DFT results

formula & symmetry & system & functional & remark & result \\
\hline
wurtzite AlN:O with 6.25% anion-site substitution and 2.08% of cation sites vacant for charge compensation & - & (0001) film at -3% biaxial strain, Al47N45O3 cell, single domain & DFT-PBEsol & not checked against measurements & elastic constant C11 411 GPa; elastic constant C12 172 GPa; elastic constant C13 108 GPa; elastic constant C33 419 GPa; elastic constant C44 93 GPa \\
SiCl3CH3* → CH3* + SiCl3* on Si-terminated C54-TiSi2(111) & - & - & RPBE//rev-vdW-DF2 & the reactant is unbound in this method, so this means little & activation barrier from the adsorbed reactant 2.37 eV \\
N on O's site in amorphous In-Ga-Zn oxide (In:Ga:Zn = 2:2:1) & - & at an O site originally bonded to Ga at 1.86 Å, Ga at 1.92 Å, In at 2.17 Å & DFT-HSE06 & a learned potential made the glass; not checked against measurements, and a related check on crystals missed; one site in one model & transition level above valence band (+1/-1) 1.37 eV \\
α-quartz silicon(IV) oxide & P3_221 & complex formed by germanium substituting for silicon and carbon substituting for silicon, charge +1, spin 1/2, about C1 symmetry, nucleus: Si with 4 O at 1.61 to 1.62 Å, 3.49 Å from the atom with the most spin & DFT-HSE06 & the isotropic part lacks core polarization & principal ²⁹Si hyperfine value (smallest in size) 0.98 MHz; principal ²⁹Si hyperfine value (middle in size) 2.27 MHz; principal ²⁹Si hyperfine value (largest in size) 2.39 MHz \\
clean Si(001)-(2×1) surface & - & band of the As-H stretch of AsH2 bonded to Si (the higher in wavenumber of 2 such; one mode per cell) at the reacting site after the step AsH3(g) → AsH2* + H* (at the two atoms of one dimer (bare Si and bare Ge)), 2.4 nm² cell & DFT-PBEsol & the product may have lower forms & harmonic wavenumber 2065 cm-1 \\
Te-substitutional Cl in freestanding ML GaTe & - & - & r2SCAN+rVV10 & such values missed their lab check & transition level above valence band (+1/0) 1.21 eV; transition level below conduction band (+1/0) 0.64 eV; transition level relative to the vacuum level (+1/0) -4.33 eV; transition level above valence band (0/-1) 1.48 eV; transition level below conduction band (0/-1) 0.37 eV; transition level relative to the vacuum level (0/-1) -4.06 eV \\
second transition state in the aqueous cleavage of the Ge-H bond of Ge(OH)3-H by water & - & 3 further explicit waters, in pure water, associative path; at this point: Ge-H breaks and H transfer & B3LYP-D4/C-PCM & - & Ge-H distance (bond to the leaving group) 1.827 Å; magnitude of the imaginary frequency 577 cm-1 \\
w-aluminium nitride & - & nitrogen-on-aluminum antisite defect, in its lowest form at each charge & DD-r2SCAN & not checked against measurements & transition level above valence band (+2/+1) 1.67 eV; pressure coefficient of the transition level's height above the valence band (+2/+1) 29 meV/GPa; pressure coefficient of the transition level's depth below the conduction band (+2/+1) 15 meV/GPa \\
reaction MoO2S(g) + e⁻ → MoO2(g) + S⁻(g) & - & - & B2GP-PLYP-D3(BJ)//ωB97X-D3(BJ) & not checked against measurements & thermochemical threshold energy at 0 K 2.47 eV \\
TiF3 & Pm-3m & - & optB88-vdW//rev-vdW-DF2 & not checked against measurements; open d shells are described poorly without a U & harmonic enthalpy of formation at 298 K (from solid Ti and F2 gas at 1 bar) -3.505 eV/atom \\
zinc-blende aluminium arsenide & F-43m & interstitial cobalt & G₀W₀@r2SCAN + r2SCAN relaxation energies & a lower state may be missing; less sure for a partly filled d or f shell; a charge may not be stable; not converged with the cell's size; not checked against measurements & transition level above valence band (0/-1) 2.20 eV \\
(110) surface of germanium with every outermost atom terminated by a single hydrogen atom & - & etch step (*Ge)(*GeH)2GeH + HF(g) → (*Ge)(*GeH)2GeF + H2(g) (HF replacing H), 1.36 nm² cell & HSE06-D3(BJ)//r2SCAN+rVV10 with a ωB97M-V cluster correction & r2SCAN+rVV10 missed its lab check on barriers & activation barrier (from the adsorbed state) 1.62 eV; transition-state energy (relative to the separated reactants) 1.51 eV; reverse barrier (from the adsorbed products) 1.89 eV \\